1. amorphous SiO2 with 4.1 OH per nm², band of the O-H stretch of OH bonded to Hf (the lower in wavenumber of 2 such; one mode per cell) at the reacting site before the step O-H* + O-Hf(OH)3* → (O)2Hf(OH)2* + H2O (earlier: HfCl4 binds at O-H and loses Cl as HCl, then H2O replaces the grafted group's Cl with OH, releasing HCl (three times)), 1.5 nm² cell: rev-vdW-DF2 (remark: one small patch, and a learned potential made the glass) bond length averaged over the stretching bonds 0.971 angstrom